Simulation summary

Q: What does r2SCAN+rVV10 give for RaMg2As2 in P-3m1?
A: The electron mass (in the ab plane) is 0.30 m_e and the electron mass (along c) is 1.3 m_e.